Computed values

When Ta2TiSi2C5 (P3m1, no. 156) (at 20 gigapascals) is calculated with OFR2, the density of electronic states g(E) within roughly 0.2 eV on either side of the Fermi level is 0.366 states/eV per atom.
We ran revTPSS on D022 NbAl3 (I4/mmm) (+2% biaxial strain in the (110) plane) and found that its density of electronic states g(E) within roughly 0.2 eV on either side of the Fermi level is 0.168 states/eV per atom, its average Fermi velocity is 2.856 10⁵ m/s, its strain energy per atom is 12.73 meV atom⁻¹ and its mean in-plane stress σ∥ (positive = tensile) is 6.318 GPa.
When B2 RuAl (Pm-3m, no. 221) (+0.8% equibiaxial strain in (110)) is calculated with LAK, the density of electronic states g(E) within roughly 0.2 eV on either side of the Fermi level is 0.777 states/eV per atom, the average Fermi velocity is 5.674 10⁵ m/s, the strain energy per atom is 1.163 meV atom⁻¹ and the mean in-plane stress σ∥ (positive = tensile) is 2.979 GPa.
When CuZnTe2 (P3m1, no. 156) is calculated with r2SCAN+D3(BJ), the density of electronic states g(E) within roughly 0.2 eV on either side of the Fermi level is 0.483 states/eV per atom and the average Fermi velocity is 4.736 10⁵ m/s.
When Ta5In3 (Cmmm, no. 65) is calculated with GGA-PBEsol, the density of electronic states g(E) within roughly 0.2 eV on either side of the Fermi level is 0.561 states/eV per atom, the Voigt–Reuss–Hill shear modulus is 67.63 GPa, the VRH-averaged elastic modulus E is 178.6 GPa, the ν_VRH is 0.321, the polycrystalline P-wave velocity is 4.283 km/s and the polycrystalline shear wave velocity is 2.201 km/s.
When Hf2VNiSi4 (Pmm2) is calculated with GGA-PBEsol, the density of electronic states g(E) within roughly 0.2 eV on either side of the Fermi level is 0.528 states/eV per atom.
When TiIn2AlO6 (R3, no. 146) is calculated with r2SCAN-L, the density of electronic states g(E) within roughly 0.2 eV on either side of the Fermi level is 0.449 states/eV per atom, the spin polarization near EF is 93.89 % and the largest atomic spin magnetic moment is 0.765 Bohr magnetons.
When PdNb2Se6 (C2/m, no. 12) (-1% equibiaxial strain in (100)) is calculated with rVV10, the density of electronic states g(E) within roughly 0.2 eV on either side of the Fermi level is 0.205 states/eV per atom, the strain energy per atom is 1.415 meV atom⁻¹ and the mean in-plane stress σ∥ (positive = tensile) is -0.966 GPa.
When Sb (Im-3m) (at 2 GPa) is calculated with HSE06 hybrid DFT, the density of electronic states g(E) within roughly 0.2 eV on either side of the Fermi level is 0.512 states/eV per atom and the average Fermi velocity is 17.03 10⁵ m/s.
We ran mBEEF on Ta (Pm-3n) and found that its density of electronic states g(E) within roughly 0.2 eV on either side of the Fermi level is 1.098 states/eV per atom.
When Pu4BiN3 (Pm-3m, no. 221) is calculated with rVV10, the density of electronic states g(E) within roughly 0.2 eV on either side of the Fermi level is 2.145 states/eV per atom, the spin polarization near EF is 99.11 % and the largest atomic spin magnetic moment is 4.702 Bohr magnetons.
We ran BEEF-vdW on V2MnSn5Si (C2, no. 5) (+3.6% equibiaxial strain in (001)) and found that its density of electronic states g(E) within roughly 0.2 eV on either side of the Fermi level is 0.808 states/eV per atom, its spin polarization near EF is 27.00 % and its largest atomic spin magnetic moment is 3.220 Bohr magnetons.